| compound | system | method | remark | electron transfer from the lower layer to the upper [×10¹² cm⁻²] |
|---|---|---|---|---|
| SeMoS/SMoSe bilayer of Janus MoSSe in the AbA BcB configuration | at +2% biaxial strain, sites lettered from the bottom, anions in capitals | r2SCAN+rVV10 | not checked against measurements | 2.27 |